[DD-r2SCANH] monoclinic zinc monosulfide (ZnS) (Cm), point defect Si_Zn (site 2 of 5), 1 out of 15: theoretical width of the largest electronic gap close to EF = 2.410 eV, theoretical HOMO-LUMO gap = 2.410 eV [measured: undoped ZnS (phase not stated): band gap = 3.54 eV (bulk)]
[MACE-MPA-0 (machine-learned potential)] cubic Pd2AgSn (Fm-3m), (110)-oriented surface, slab thickness = 4.5 Å: surface formation energy = 0.7 J/m^2
[PET-OMat-S (machine-learned potential)] rhombohedral RuCo2Ni (R3m): C44 = 94.45 GPa, Poisson's ratio (Hill) = 0.278, longitudinal sound velocity vl (polycrystalline) = 5.942 km s⁻¹, transverse acoustic velocity vT in polycrystalline form = 3.294 km s⁻¹, Debye temperature from elastic constants = 480.0 K
[r2SCAN] Rb2CdZn2S4 (C2/m), neutral Zn vacancy, 36-atom cell: average outward displacement of the defect's nearest neighbors = 0.177 Å, max. displacement of host atoms = 0.445 Å
[r2SCAN] monoclinic Cs3BP2 (C2/c), point defect Se_P, 1 out of 8: unit cell dimension a = 9.921 Å, unit cell dimension b = 9.829 Å, length of lattice vector c = 9.921 Å, ⟨dNN⟩ at the dopant site = 1.879 Å, change in average atomic volume = 1.585 %
[LDA] La3SO3 (R-3), neutral Cu interstitial, 28-atom cell (remark: doubtful): total magnetic moment per cell = 0.000 μ_B, max. atomic spin moment ms = 0.000 μ_B
[HSE06] ReB2-type ruthenium diboride, (10-10)-oriented surface, slab thickness = 10.0 Å (remark: doubtful: it includes the strain energy of another functional's geometry): surface formation energy = 2.4 J/m^2
[PBEsol+DMFT] Y2FeIr4P3 (C222), Co substituting for Ir (site 2 of 3), 1 in 12: largest lasting magnetic moment of any d shell in the paramagnetic regime = 2.186 μ_B, largest unscreened (instantaneous) d-shell local moment = 2.502 μ_B